Simulation summary

Task: estimate the r²SCAN+rVV10 result for the reaction Te-O + NH3 → Te-NH2 + H-O of one molecule with one Te-O bond in vitreous TeO<sub>2</sub> (pre-reaction complex at a representative 1.99 Å Te–O bond, attacked Te coordinated by 4 O, leaving O by 2 Te at 123° to that bond) (remark: a learned potential made the glass; other bonds change too).
Answer: Bader charge on Te at the site of attack 2.26 e, net atomic charge of the leaving O from Bader analysis -1.19 e, Bader charge q of the N from the incoming molecule -1.29 e and q<sub>Bader</sub>(transferred H) 0.51 e